Formula	Case	Method	Nearest surface P distance from adsorbate Rh [angstrom]	Minimum Rh-Rh bond length between adsorbate and surface [angstrom]	Nearest surface Rh distance from adsorbate Cl [angstrom]	Length of the longest Rh-Cl bond within the adsorbed species [angstrom]
RhCl2 on P-precovered Rh(211) (3.7 P/nm²)	in-plane cell area 1.07 nm²	rev-vdW-DF2	2.49	2.66	2.41	2.49